r2SCAN on HSE06 geometries run on α-Al2O3 (R-3c), Ge on Al's site next to a vacancy of O, charge -2, spin 1/2, about C1 symmetry, nucleus: O with 3 Al at 1.77 to 1.85 Å, 2.41 Å from the atom with the most spin finished: nuclear quadrupole coupling constant of ¹⁷O = 2.40 MHz, spin density integrated over the atom's Voronoi cell = 0.098 electrons
r2SCAN on HSE06 geometries run on beta-gallium(III) oxide, P_O center, charge 0, spin 1/2, on the O site with 3 Ga at a mean 1.91 Å, about Cs symmetry, nucleus: O with 3 Ga at 1.84 to 1.96 Å, 3.16 Å from the atom with the most spin, mean of 2 alike (remark: this charge is never the stable one) finished: nuclear quadrupole coupling constant of ¹⁷O = 6.55 MHz, spin density integrated over the atom's Voronoi cell = 0.029 electrons
r2SCAN on HSE06 geometries run on wurtzite zinc(II) oxide, (N_O–N_O) defect complex, charge +1, spin 1/2, about C1 symmetry, nucleus: O with 4 Zn at 1.92 to 1.98 Å, 3.82 Å from the atom with the most spin (remark: this charge is never the stable one; the sign means little, as η is near 1) finished: nuclear quadrupole coupling constant of ¹⁷O = 0.90 MHz
r2SCAN on HSE06 geometries run on monoclinic HfO2 (P21/c), Li on Hf's site, charge -2, spin 1/2, about C1 symmetry, nucleus: O with 1 Li at 1.93 Å and 2 Hf at 1.95 to 2.02 Å, 2.81 Å from the atom with the most spin (remark: this charge is never the stable one) finished: nuclear quadrupole coupling constant of ¹⁷O = 1.49 MHz, spin density integrated over the atom's Voronoi cell = 0.028 electrons
r2SCAN on HSE06 geometries run on hexagonal lanthana (P-3m1), V_La center, charge 0, spin 1/2, about C1 symmetry, nucleus: O with 1 O at 1.33 Å and 2 La at 2.63 to 2.84 Å, part of the defect and with the most spin (remark: a lower, rearranged state exists; the state is in doubt) finished: nuclear quadrupole coupling constant of ¹⁷O = 16.4 MHz, spin density integrated over the atom's Voronoi cell = 0.533 electrons
r2SCAN on HSE06 geometries run on alpha-quartz silicon dioxide, Sb_Si center, charge 0, spin 1/2, about C1 symmetry, nucleus: O with 1 Si at 1.62 Å and 1 Sb at 1.97 Å, 1.97 Å from the atom with the most spin finished: nuclear quadrupole coupling constant of ¹⁷O = -4.76 MHz, spin density integrated over the atom's Voronoi cell = 0.234 electrons
r2SCAN on HSE06 geometries run on monoclinic zirconium dioxide, V_Zr center, charge -3, spin 1/2, about C1 symmetry, nucleus: O with 2 Zr at 1.92 to 1.96 Å, 2.86 Å from the atom with the most spin (remark: this charge is never the stable one) finished: nuclear quadrupole coupling constant of ¹⁷O = 1.36 MHz, spin density integrated over the atom's Voronoi cell = 0.016 electrons
r2SCAN on HSE06 geometries run on 4H-silicon carbide (P6_3mc), (O_C–O_C) defect complex, 4H polytype, charge -1, spin 1/2, on the hexagonal site of C and the hexagonal site of C, about C1 symmetry, nucleus: O with 3 Si at 1.67 to 1.92 Å, part of the defect, 1.86 Å from the atom with the most spin finished: nuclear quadrupole coupling constant of ¹⁷O = 3.82 MHz, spin density integrated over the atom's Voronoi cell = 0.029 electrons
r2SCAN on HSE06 geometries run on hafnon (hafnium orthosilicate), V_Si center, charge 0, spin 1, about C1 symmetry, nucleus: O with 2 Hf at 1.97 Å, 2.38 Å from the atom with the most spin (remark: a lower, rearranged state exists; the state is in doubt) finished: nuclear quadrupole coupling constant of ¹⁷O = -1.19 MHz, spin density integrated over the atom's Voronoi cell = 0.082 electrons
PBEsol on HSE06 geometries run on ordered Hf0.5Zr0.5O2 (Pc), N_i center, polar orthorhombic phase, Hf and Zr in alternate (001) planes, charge -2, spin 1/2, about C1 symmetry, nucleus: O with 1 N at 2.05 Å, 3 Zr at 2.12 to 2.75 Å and 1 Hf at 2.14 Å, part of the defect, 2.05 Å from the atom with the most spin (remark: this charge is never the stable one; the sign means little, as η is near 1) finished: nuclear quadrupole coupling constant of ¹⁷O = -3.12 MHz
r2SCAN on HSE06 geometries run on magnesia (Fm-3m), V_O center, charge +1, spin 1/2, about Oh symmetry, nucleus: O with 6 Mg at 2.10 to 2.11 Å, 3.57 Å from the atom with the most spin, mean of 24 alike finished: nuclear quadrupole coupling constant of ¹⁷O = -0.04 MHz, spin density integrated over the atom's Voronoi cell = 0.000 electrons
r2SCAN on HSE06 geometries run on disilicon dinitride oxide (Cmc2_1), (B_Si–V_O) defect complex, charge 0, spin 1/2, about C1 symmetry, nucleus: O with 2 Si at 1.62 Å, 3.71 Å from the atom with the most spin finished: nuclear quadrupole coupling constant of ¹⁷O = -5.08 MHz, spin density integrated over the atom's Voronoi cell = 0.003 electrons